r2SCAN+D3(BJ) run on Ga2TeSe, sheet, two layers, turned 180°, Se over Te (remark: doubtful) finished: electron affinity (EA) = 3.63 eV
TASK run on HSe2V, 2D form, bilayer, 0° twist, Se atop Se finished: electron affinity (EA) = 4.12 eV
r2SCAN+D3(BJ) run on GaInSe2, 2D form, 2L, θ = 180°, Se atop Se (remark: doubtful) finished: electron affinity (EA) = 4.07 eV
TASK run on nickel dioxide (NiO2), 2D form, 2L, θ = 180°, O atop O finished: electron affinity (EA) = 6.93 eV
v2-sregTM run on As2STe2, 2D form, 2L, θ = 180°, Te atop S finished: electron affinity (EA) = 3.96 eV
rVV10 run on BSe, sheet, two layers, turned 180°, Se over Se finished: electron affinity (EA) = 3.26 eV
r2SCAN+D3(BJ) run on Mg2Ga2S5, sheet, two layers, parallel, S over Ga finished: electron affinity (EA) = 3.83 eV
HSE06 run on PbSnSe2, sheet (remark: doubtful) finished: electron affinity (EA) = 4.98 eV
r2SCAN+D4 run on Sb2SSe2, sheet, two layers, turned 180°, Se over S finished: electron affinity (EA) = 4.82 eV
PBEsol+D3(BJ) run on silicon disulfide (SiS2), 2D form, 2L, θ = 180°, S atop S finished: electron affinity (EA) = 5.11 eV
WC run on scandium(III) selenide (Sc2Se3), 2D form, 2L, parallel, top-layer Se over bottom-layer Sc finished: electron affinity (EA) = 4.97 eV
vdW-DF2 run on SnGeTe2, sheet, two layers, parallel, Sn over Te (remark: doubtful) finished: electron affinity (EA) = 4.72 eV
r2SCAN+D4 run on Bi2Po2S, 2D form, 2L, parallel, top-layer Po over bottom-layer S finished: electron affinity (EA) = 4.35 eV
HSE12 run on AsGaSiTe, 2D form, 2L, parallel, top-layer Te over bottom-layer Si (remark: doubtful) finished: electron affinity (EA) = 4.38 eV
rev-vdW-DF2 run on CaClSTl, 2D form, 2L, parallel, top-layer Tl over bottom-layer S (remark: doubtful) finished: electron affinity (EA) = 6.32 eV
rVV10 run on Ca2In2S5, 2D form, bilayer, 0° twist, S atop S finished: electron affinity (EA) = 5.20 eV